DFT results

InGeTe$_{2}$ (P4/mmm, tetragonal)
functional: mBEEF
volume per atom: 27.6 A^3/atom